Calculated properties

PBEsol gives CoPt3Al4 (space group R3) a longitudinal wave speed c_L in a polycrystal of 5.056 km/s, a polycrystalline shear wave velocity of 2.505 km/s and a Debye temperature from elastic wave velocities of 348.6 K.

r²SCAN gives Cs3RbH4Se4 (space group P1) a longitudinal wave speed c_L in a polycrystal of 2.156 km/s, a polycrystalline shear wave velocity of 1.092 km/s and a Debye temperature from elastic wave velocities of 113.4 K.

PET-OMAD-S (machine-learned potential) predicts that Cd6Si2N (space group Fm-3m) has a longitudinal wave speed c_L in a polycrystal of 3.623 km/s, a polycrystalline shear wave velocity of 1.394 km/s and a Debye temperature from elastic wave velocities of 177.3 K.

r²SCAN gives CrAg5 (space group Cmmm) a longitudinal wave speed c_L in a polycrystal of 3.871 km/s, a polycrystalline shear wave velocity of 1.853 km/s and a Debye temperature from elastic wave velocities of 240.3 K.